CaCu2GeS4 (I-42m)
functional: r2SCAN meta-GGA
remark: doubtful
conduction-band effective mass: 0.74 m₀

Ga4Ge4Te3S (Pm)
functional: r2SCAN+rVV10
conduction-band effective mass: 0.16 m₀

Au2SiSe3 (Cmc21)
functional: r2SCAN meta-GGA
conduction-band effective mass: 0.44 m₀

AlGaY2N4 (I-4)
functional: AM05
remark: doubtful
conduction-band effective mass: 0.64 m₀

RbKBi2F8 (C2/m)
functional: DFT (PBEsol)
remark: doubtful
conduction-band effective mass: 1.29 m₀

InSeF (C2/m)
functional: rSCAN
conduction-band effective mass: 0.25 m₀

HInS2 (R3m)
functional: rMGGAC
remark: doubtful: the run may have ended in a false, metastable or unconverged electronic or spin state
conduction-band effective mass: 0.30 m₀

KHI2 (R-3m)
functional: r2SCAN meta-GGA
conduction-band effective mass: 0.57 m₀